Simulation summary

We ran LC-ωPBE-D3(BJ)/SMD//B3LYP-D4 on H2PO4⁻ attack on the Si-O bond of Si(OH)2-O in the Si(OH)2O(SiH2O)3 ring, a cluster model of SiO2, in water (with 3 extra explicit water molecules and 1 M etchant, via an associative route) (remark: this method missed its lab check; in ωB97M-V/SMD it lies below a neighboring minimum, so is no barrier from that side) and found that its Gibbs energy of the third transition state relative to the separated reactants (Si-O breaks, 25 °C) is 63.0 kJ/mol. When oxygen vacancy near the a-La2O3/a-HfO2 interface (5.7 Å into the amorphous La2O3 from interface 1, total charge +1, reaction: H in the O vacancy → the vacancy + H on a nearby anion) is calculated with r2SCAN + transition-state theory with a kT/h prefactor (remark: one path at one site in one model; may include a change elsewhere in the stack; a lower spin state wasn't relaxed; not checked against measurements), the log10 of the zero-point-corrected forward rate per second (at 125 °C) is -14.7 and the log10 of the zero-point-corrected forward rate per second (at 400 °C) is -3.2. We ran r2SCAN on HSE06 geometries on Bi_Hf in monoclinic HfO2 (charge 0, spin 1/2, about C1 symmetry, nucleus: O with 2 Hf at 2.02 to 2.12 Å and 1 Bi at 2.12 Å, 2.12 Å from the atom with the most spin) (remark: this charge is never the stable one) and found that its quadrupole coupling eQVzz/h of ¹⁷O is -3.21 MHz and its net spin on the atom (in its Voronoi cell) is 0.108 electrons. We ran LAK on r2SCAN geometries on an In atom (bonded to 5 O; to 6 O without the defect; 2.54 Å from the defect) at an O vacancy (charge 0; the missing O was bonded to 3 In and 1 Zn; nearest metals In at 1.9 Å, Zn at 2.3 Å, In at 2.4 Å, In at 2.5 Å and Zn at 2.8 Å) in amorphous InGaZnO_x (In/Ga/Zn molar ratio 2/1/3) (remark: such values missed their lab check, which had only other elements; a learned potential made the glass; it may ionize in a larger cell) and found that its quadrupole coupling C_Q of ¹¹⁵In is 236 MHz. When an ordered monolayer of the thiol C10H5F17S (R-SH → RS* + ½ H2, R = 1H,1H,2H,2H-perfluorodecyl) on clean NiAl(110) (molecular coverage 2.47 nm⁻², 2 per periodic cell) is calculated with r2SCAN+rVV10 on rev-vdW-DF2 geometries (remark: this kind of calculation missed its lab check; such changes were mostly too negative), the change in work function on coating is -0.02 eV. We ran HSE06 on a Ga vacancy holding 3 added H near the Al2O3-on-GaN(0001) interface (depth 3.4 Å in the GaN, Ga-polar (0001) face against Al2O3, interface 1) (remark: one site in one model; includes a wider rearrangement of the stack; this method missed its lab check) and found that its transition level above valence band of GaN (+2/0) is 0.49 eV. When the etch step (*O)SiF3 + Cl2(g) → *OCl + SiClF3(g) (Cl2 breaking the last Si-O back bond; once the site has reacted with 2 HF) on OH-terminated amorphous SiO2 (4.1 OH nm⁻²) (four-coordinate Si site, Si-F = 1.56/1.57/1.57 Å and Si-O = 1.60 Å in the initial state, 1.60 Å bond dissociates, 1.45 nm² periodic cell) is calculated with HSE06-D3(BJ)//r2SCAN+rVV10 (remark: not checked against measurements; one patch of a glass that a learned potential made; one site of one small amorphous model; the surface is metastable, as it has a lower form), the adsorption energy before reaction (negative if bound) is -0.27 eV, the reaction energy (from the separated reactants to the separated products) is 1.53 eV, the reaction energy (from the separated reactants to the separated products, at the best site found) is 1.44 eV, the reaction energy (from the separated reactants to the adsorbed products, before desorption) is 1.35 eV and the desorption energy of the gaseous product is 0.18 eV. We ran rev-vdW-DF2 with HSE06 band edges on Cd on Ge's site in Ge4SeS3 (P-1) (an ordered alloy, on the 2i site with 3 S neighbours at a mean 2.44 Å, with the pure elements as reservoirs) (remark: not checked against measurements) and found that its formation energy with Fermi level in mid gap is 0.07 eV and its most stable charge with Fermi level in mid gap is 0.00 e. We ran r2SCAN on an O atom (bonded to 1 Ga and 3 Zn; to 2 Ga and 3 Zn without the defect; 2.32 Å from the defect) at an O vacancy holding two H (charge +2; as one H on metal and a hydroxyl; the missing O was bonded to 2 Ga and 2 Zn; nearest metals Ga at 1.9 Å, Zn at 1.9 Å, Ga at 2.4 Å, Zn at 2.5 Å and Zn at 3.3 Å) in amorphous GaZnO_x (Ga/Zn = 2/1) (remark: such values missed their lab check; a learned potential made the glass) and found that its quadrupole coupling C_Q of ¹⁷O is -3.36 MHz and its field-gradient asymmetry η is 0.66. We ran r2SCAN on S_i diffusion in TiAlN2 (I4_1/amd, no. 141) (resting configuration: S on an N site, N pushed out, highest-energy saddle for in-plane (001) diffusion, S bonded to 1 N and 1 Al, N atoms shifted from lattice positions) (remark: rough, from a coarse k-mesh) and found that its relaxation volume is 23.5 Å³. When the gas-phase reaction GaMe2(StBu) → GaMe2(SH) + Me2C=CH2 is calculated with ωB97M-V//PBE0-D3(BJ) (remark: not checked against measurements), the Gibbs energy of reaction at 298 K and 1 bar is 7 kJ/mol. When the reaction MoOCl4 → MoOCl3* + Cl* (dissociative adsorption) on clean (111) surface of Rh (0.99 nm² simulation cell) is calculated with r2SCAN+rVV10 (remark: r2SCAN+rVV10's magnetism here may be an artefact), the zero-point correction to the adsorption energy before reaction is 0.00 eV and the zero-point correction to the reaction energy (from the separated reactants to the product) is 0.00 eV. We ran r2SCAN ΔSCF on r2SCAN+rVV10 geometries on a Cl atom (in CH3AlCl; bonded to Al, and to Ga of the surface) of reacted AlMe2Cl (split into CH3AlCl (on Ga and O) and CH3 (on Ga)) on clean β-Ga2O3(010) slab (surface coverage 0.73 nm⁻²) (remark: not checked against measurements; the surface is metastable, as it has a lower form; other products may be lower) and found that its core-level Cl 2p3/2 binding-energy shift (relative to Cl bonded to Al in gaseous AlMe2Cl) is 0.53 eV, its initial-state part of the Cl 2p3/2 shift (relative to Cl bonded to Al in gaseous AlMe2Cl) is 1.99 eV and its final-state (screening) part of the Cl 2p3/2 shift (relative to Cl bonded to Al in gaseous AlMe2Cl) is -1.46 eV. We ran transition-state theory on r2SCAN+rVV10 on a single W adatom on Cu(111) with Au in a quarter of its top layer (remark: not checked against measurements; the added element's arrangement is assumed; the prefactor is assumed, and may be tenfold off) and found that its rate per path of exchange with a surface atom (25 °C) is 0.29 s⁻¹, its rate per path of exchange with a surface atom (100 °C) is 110 s⁻¹, its rate per path of exchange with a surface atom (250 °C) is 86000 s⁻¹ and its rate per path of exchange with a surface atom (400 °C) is 3.6e+06 s⁻¹. When an As vacancy with added NH near the interface of Al2O3 on As-terminated In0.5Ga0.5As(001) (1.1 Å into the In0.5Ga0.5As from interface 1, the upper As-terminated (001) face of In0.5Ga0.5As against Al2O3) is calculated with HISS (remark: one site in one model; a metastable level in HSE06; includes a wider rearrangement of the stack; the same calculation in HSE06 missed its lab check), the transition level above valence band of In0.5Ga0.5As (0/-1) is 0.61 eV. We ran r2SCAN on interstitial C near the interface of amorphous HfO2 on amorphous InGaZn4O7 (0.4 Å into the amorphous HfO2 from interface 2, bonded to 3 O at charge +4, bonded to 2 O + 1 Zn at charge +2) (remark: one site in one model; a metastable level in HSE06; not converged with the cell's size; the same calculation in HSE06 missed its lab check) and found that its transition level above valence band of amorphous InGaZn4O7 (+3/+2) is 1.22 eV. We ran r2SCAN+rVV10 on a single F adatom on W(100) (remark: not checked against measurements; the program warned about an electronic state; the slab's magnetism may be an artefact) and found that its adsorption energy from the free atom (negative if bound) is -5.611 eV. We ran LAK with a full core hole on r2SCAN geometries on an O atom (neighbours Ga at 1.89 Å (which has 4 O), Ga at 1.89 Å (4 O), Ga at 1.98 Å (5 O)) in amorphous InGaO_x (In/Ga = 1/1) (defect-free, melt-quenched sample 7, broadened by 1 eV, energy scale aligned to the experimental peak of ZnO) (remark: such values missed their lab check; a learned potential made the glass) and found that its onset of the O K-edge absorption (where the cross-section reaches 0.25 Mb) is 532.50 eV, its centroid of the O K-edge absorption (over 528 to 548 eV) is 538.48 eV, its peak energy of the O K-edge absorption (1st of 2 peaks) is 535.3 eV and its peak energy of the O K-edge absorption (2nd of 2 peaks) is 540.1 eV. We ran r2SCAN+rVV10 on zinc blende BeO with Zn on 4.17% of the cation sites (stress-free, one quasi-random Be46Zn2O48 cell) (remark: not checked against measurements) and found that its lattice constant a is 3.824 Å. We ran r2SCAN molecular dynamics on the recoil ejection of GaF from the surface of a-InGaZnO4, initially bare, with O swapped for 2 F at 3.4 nm⁻² (kick along the outward normal to the group GaF as a whole with ligands that it shared with its neighbours, which has 2 Ga-O, 2 Ga-F and 1 F-Zn bonds to the surface and whose Ga lies 1.52 Å below the highest atom, 1.16 nm² cell at 0 K, one trajectory after a recoil of 14.89 eV, the departing fragment being the kicked atoms with any ligands that hung on them, less any that have broken away) (remark: a learned potential made the glass) and found that its magnetic moment within the departing fragment's atomic spheres (at 9.38 fs) is 0.00 μB, its magnetic moment within the departing fragment's atomic spheres (at 20.16 fs) is 0.00 μB, its magnetic moment within the departing fragment's atomic spheres (at 32.39 fs) is 0.00 μB, its magnetic moment within the departing fragment's atomic spheres (at 45.83 fs) is 0.00 μB, its magnetic moment within the departing fragment's atomic spheres (at 61.88 fs) is 0.00 μB and its magnetic moment within the departing fragment's atomic spheres (at 83.93 fs) is 0.00 μB. When titanium interfacial diffusion at the coincidence-lattice interface of Mo(110) against Ta-terminated WC-type TaN(0001) (coincidence-site match of 15:14 surface cells, θ = 0.4°, TaN strain 1.4%, -0.7%) is calculated with r2SCAN (remark: this method missed its lab check; an idealized interface), the migration barrier of the pair of substitutional Ti and a vacancy on Mo sites (along [-111]) is 1.95 eV and the migration barrier of the pair of substitutional Ti and a vacancy on Mo sites (along [1-12]) is 1.55 eV. When NO adsorbed on Hf/N-terminated HfN(100) is calculated with detailed balance with unit sticking on rev-vdW-DF2 (remark: this method missed its lab check on binding energies), the log10 of the desorption rate constant in s⁻¹ (200 °C) is -14.2, the log10 of the desorption rate constant in s⁻¹ (300 °C) is -8.8 and the log10 of the desorption rate constant in s⁻¹ (400 °C) is -5.0. When amorphous InGaO_x (In/Ga = 3/1) (melt-quench model no. 5, without defects) is calculated with HSE06 ΔSCF on r2SCAN geometries (remark: such values missed their lab check; a learned potential made the glass), the change in the mean binding-energy difference O 1s less In 3d (relative to crystalline In2O3) is -0.02 eV and the change in the mean binding-energy difference O 1s less Ga 2p (relative to crystalline β-Ga2O3) is -0.39 eV. We ran LAK on r2SCAN geometries on an O atom (bonded to 3 In; 3.14 Å from the defect) at an O vacancy holding two H (charge +2; as one H on metal and a hydroxyl; the missing O was bonded to 2 Ga and 1 Zn; nearest metals Ga at 1.8 Å, Zn at 1.9 Å, Ga at 2.8 Å, Ga at 3.2 Å and In at 3.5 Å) in amorphous InGaZnO_x (In/Ga/Zn molar ratio 10/1/1) (remark: such values missed their lab check; a learned potential made the glass; the sign means little, as η is near 1) and found that its quadrupole coupling C_Q of ¹⁷O is 4.00 MHz. When a surface Ti atom (bonded to 7 Si, and to O of the adsorbate; 0.1 Å above the adsorbate-free surface's top heavy atom) beside intact adsorbed SiMe3(OMe) on bare, unpassivated (001) surface of the C54 polymorph of TiSi2 (surface coverage 0.64 nm⁻²) is calculated with RPBE ΔSCF on r2SCAN+rVV10 geometries (remark: its lab check passed, but had no case like this; the thin slab distorts; the surface is metastable, as it has a lower form; at best metastable, as a reacted form is lower; a bond of the surface opens), the core-level Ti 2p3/2 binding-energy shift (relative to the substrate's own line) is 0.68 eV. When the reaction TaCl5* → TaCl4* + Cl* on Si-terminated TaSi2(10-12) precovered with 13.8 H per nm² (1.53 nm² cell) is calculated with harmonic transition-state theory on RPBE//rev-vdW-DF2 (remark: the surface itself rearranges; may be too fast, as any rise to the separated fragments isn't counted; the reactant is unbound in this method, so this means little), the log10 of the forward rate constant in s⁻¹ (200 °C) is -0.1, the log10 of the forward rate constant in s⁻¹ (300 °C) is 2.0 and the log10 of the forward rate constant in s⁻¹ (400 °C) is 3.5. When Er_Al in YAG (Y3Al5O12) (Ia-3d, no. 230) (16a site, CN = 6 (O), d_avg = 1.92 Å) is calculated with r2SCAN, the distance from the Er atom to its nearest neighbour, O (charge 0) is 2.17 Å and the displacement of the Er atom from the lattice site (charge 0) is 0.00 Å. We ran r2SCAN+rVV10//rev-vdW-DF2 on Al(CH3)3(ads) → Al(CH3)2(ads) + CH3(ads) on the Al-terminated (110) surface of Al3Ta at a CH3O precoverage of 8.6 nm⁻² (periodic surface cell of 1.4 square nanometres) (remark: the same calculation in rev-vdW-DF2 missed its lab check on clean surfaces' barriers; an adsorbed state may be short-lived; the layer has a lower arrangement that the search missed; the saddle has no imaginary mode on a rigid slab; the surface itself rearranges; the layer rearranges into a higher form than its reference, and a lower one may exist; getting through the layer probably has a higher barrier) and found that its activation barrier from the adsorbed reactant is 2.13 eV. When an O atom (bonded to 1 In, 1 Ga and 2 Zn; 3.60 Å from the defect) at an O vacancy holding one H (charge -1; as H on metal; the missing O was bonded to 2 In and 1 Ga; nearest metals Ga at 1.6 Å, In at 1.6 Å, In at 2.8 Å, Ga at 3.2 Å and Zn at 3.5 Å) in amorphous InGaZnO_x (In/Ga/Zn molar ratio 2/1/2) is calculated with r2SCAN (remark: not checked against measurements; a learned potential made the glass; it may ionize in a larger cell; metals trap two of the electrons, and in HSE06 such forms are almost never as stable as charge +1; without the cell's charged background, about 0.2 eV higher per unit of positive charge; with the core hole its sign may differ), the initial-state O 1s binding-energy shift (relative to its element's mean in the defect-free film) is 0.05 eV and the initial-state O 1s binding-energy shift (relative to the same atom without the defect) is -0.34 eV. When CH3CH(CH2)CH3 transfer from Al(CH3CH(CH2)CH3)3Cl* to RuCl3* forming Al(CH3CH(CH2)CH3)2Cl* and Ru(CH3CH(CH2)CH3)Cl3* on Al/Ru-terminated RuAl(110) is calculated with optB88-vdW//rev-vdW-DF2 (remark: the same calculation in rev-vdW-DF2 missed its lab check), the activation barrier from the separately adsorbed reactants is 0.55 eV. We ran r2SCAN+rVV10 on the reaction Cr(hfac)* + 2 F* → Cr vacancy + CrF2(hfac)(g) at a top Cr atom (originally bonded to 5 F) on CrF3(01-12), fivefold site (in-plane supercell area: 1.27 nm2) (remark: not checked against measurements; includes a rearrangement of the surface) and found that its desorption energy of the etch product is 7.20 eV. We ran DD-PBE0 on HSE06 geometries on Nb_Si in 4H-SiC (P6_3mc, no. 186) (4H polytype, charge 0, spin 1/2, on the quasi-cubic site of Si, about C1 symmetry, nucleus: Si with 4 C at 1.86 to 1.90 Å, 3.22 Å from the atom with the most spin) (remark: not fully relaxed; the isotropic part lacks core polarization) and found that its isotropic ²⁹Si hyperfine coupling a is -37.2 MHz and its axial ²⁹Si hyperfine coupling b (A∥ = a + 2b) is -1.59 MHz.